formula  symmetry  system  method  magnetization M [μ_B/atom]
BaFe2TiO6 (barium iron titanium oxide)  #146  +1% uniaxial strain along [0001]  HSEsol  0.00